Computed values

Formula, System, Functional, Remark, Mean Bader charge before modification of surface Si bonded to 1 O of the added atoms [e], "q_Si from Bader analysis, averaged over surface Si with 1 bonded added O, after modification [e]", Mean bond distance ⟨r⟩ before surface treatment for the surviving backbonds to Ge and Si of a surface Si atom to which the treatment attaches 1 O [Å], Mean back-bond length after the modification step for surface silicon bearing 1 added O (intact bonds to germanium and silicon only) [Å]
Si0.5Ge0.5(100) p(2×2) buckled-dimer surface with 9.8 O atoms nm⁻² adsorbed on the initially clean surface, 1.23 nm² supercell, r2SCAN+rVV10, "a rebuilt layer, which a real surface needn't reach; one random arrangement of the alloy", 0.07, 0.99, 2.404, 2.408